DFT results

- Si0.5Ge0.5(100)-(2×1), with one H on each dimer atom versus methylated amorphous SiO2 (a model of SiOCH), with 2.8 Si-CH3 and 1.4 OH per nm², initial uptake of tricarbonyl(2,3-dimethylbutadiene)ruthenium with no inhibitor, p_precursor = 10 Pa: transition-state theory on rev-vdW-DF2//r2SCAN+rVV10 (no better than guessing on published processes) (remark: this method missed its lab check on sticking probabilities; first steps on ideal surfaces, not a film's selectivity; one patch of a glass that a learned potential made; the slab may have a lower form; this approach missed its lab check on selectivity; uptake on H-terminated SiGe may be too low; uptake on SiOCH may be too low) log10 of the uptake rate on H-terminated SiGe over that on SiOCH at 150 °C -2.0